GGA-PBEsol gives N₅Nb₂Ta₂V (P6̄m2) an average volume per atom of 10.2 Å³ per atom.